First-principles data

- K2TeBr4I2 (I4/m): HSE calculated band gap 2.5 eV
- Au₃Ba₂Ga (Pmm2): optB86b-vdW (remark: doubtful: it includes the strain energy of another functional's geometry) E_f -0.7 eV/atom
- Mo₄Nb₃ (R3m): r²SCAN a-axis lattice constant 4.530 Å, c 19.53 Å, ρ_calc 9.511 g/cm³, ⟨dNN⟩ 2.743 Å
- As₂HgNa₂Rb₂ (R-3m): GGA-PBEsol incompressibility 16 GPa
- BaF₁₀La₂Sr (C2): r2SCAN+SOC volume per atom 16 Å3/atom
- AgHfSn₂ (P4/mmm): GGA-PBEsol E_f -0.2 eV/atom
- Cd₂HgSeTe₂ (P3m1): r²SCAN (remark: without LO-TO splitting) top zone-centre optical mode 165 cm-1
- Al₄C₂MnTi₃Y₂ (Fmmm): PBEsol+DMFT (remark: not the ground state) largest lasting magnetic moment of any d shell in the paramagnetic regime 2.096 Bohr magnetons, largest instantaneous d-electron local moment 2.696 Bohr magnetons
- Ba₂Pt (R-3m): HISS calculated band gap 0.0 eV
- LaRh2Pt3 (Cmmm): BEEF-vdW D(E) averaged from about 0.2 eV below to about 0.2 eV above EF 0.780 states/eV per atom
- H₄PtSr (Immm): GGA-PBEsol ⟨ε∞⟩ 5.715, n∞ (orientational average) 2.391
- ordered MgS₀.₅Te₀.₅ (R3m): r²SCAN (remark: without LO-TO splitting) top zone-centre optical mode 376 cm-1